According to r2SCAN+rVV10, SrDy3Si4 (Pmmn) has an elastic shear modulus of 57 GPa and a Young's modulus E of 136 GPa. At the r2SCAN level, zircon-type TaBO4 shows an elastic shear modulus of 172 GPa and a Young's modulus E of 433 GPa. At the r2SCAN level, GaAl3As4 (P-43m) shows an elastic shear modulus of 45 GPa and a Young's modulus E of 113 GPa. At the r2SCAN level, K2WO4 (C2/m) shows an elastic shear modulus of 10 GPa and a Young's modulus E of 28 GPa. According to r2SCAN+rVV10, Hg3CdS4 (I-42m) has an elastic shear modulus of 14 GPa and a Young's modulus E of 38 GPa. According to r2SCAN, PrRuGe (P4/nmm) has an elastic shear modulus of 43 GPa and a Young's modulus E of 111 GPa. According to PBEsol, Tl2Sc6Sb3Te6 (P-31m) has an elastic shear modulus of 21 GPa and a Young's modulus E of 54 GPa. According to r2SCAN, Lu3Al3Ti2O12 (Ia-3d) has an elastic shear modulus of 85 GPa and a Young's modulus E of 220 GPa.